First-principles data

monoclinic Ag3Cd2AsO6 (C2/m, no. 12) | MACE-MPA-0 (machine-learned potential) | formation enthalpy: -0.91 eV/atom
tetragonal Sc2FeIn (P4/mmm, no. 123) | PET-OMat-S (machine-learned potential) | volume: 18.8 Å^3/atom
tetragonal CrPt12Zn3 (P4/mmm, no. 123), under biaxial strain of -0.5% in the (001) plane | HSE | average DOS within approximately ±0.4 eV of the Fermi level: 0.594 states/eV per atom | spin polarization near the Fermi level: 4.65 % | largest single-site spin moment (m_max): 3.102 μB | E_strained − E_unstrained: 0.517 meV atom⁻¹ | half-trace of the in-plane stress tensor (compression negative): -1.369 GPa
tetragonal Au2CuSb (P4/mmm, no. 123) | WC | average DOS within approximately ±0.2 eV of the Fermi level: 0.338 states/eV per atom | average band velocity magnitude at EF: 7.847 10⁵ m/s
monoclinic HgZn2Te3 (Cm, no. 8), Cm ordered phase | mTASK | calculated bandgap: 1.31 eV
cubic TaCo (Pm-3m, no. 221), under biaxial strain of -3% in the (001) plane | GGA-PBEsol (remark: not the ground state) | average band velocity magnitude at EF: 3.473 10⁵ m/s | spin polarization near the Fermi level: -10.79 % | largest single-site spin moment (m_max): 0.797 μB | atomic orbital magnetic moment (most magnetic element): 0.068 μB | half-trace of the in-plane stress tensor (compression negative): 3.359 GPa
HfGeSe4 (I41/a) | LDA (remark: doubtful: it includes the strain energy of another functional's geometry) | formation enthalpy: -0.63 eV/atom
Fe3Pt2Pd (Imma), spins alternating (110) planes | GGA-PBEsol | average DOS within approximately ±0.4 eV of the Fermi level: 1.211 states/eV per atom | largest single-site spin moment (m_max): 2.847 μB | energy difference E − E(FM start): 70.32 meV per Fe atom
Hf2CoIn (P4/mmm), spins alternating (110) planes | r²SCAN (remark: doubtful: it includes the strain energy of another functional's geometry) | energy relative to the ferromagnetically initialized state: 30.40 meV per Co atom
NaBiS2 (P4/mmm) | BLYP (remark: doubtful: it includes the strain energy of another functional's geometry) | energy relative to the R-3m phase: 104.4 meV atom⁻¹
Co4Ga3Al (R-3m), at 1.5 GPa | GGA-PBEsol | volume: 11.3 Å^3/atom
cubic Hf3AuN (Pm-3m, no. 221), biaxially strained by +2% in the (110) plane, cell otherwise fixed | r2SCAN+D3(BJ)-ATM | calculated bandgap: 0.00 eV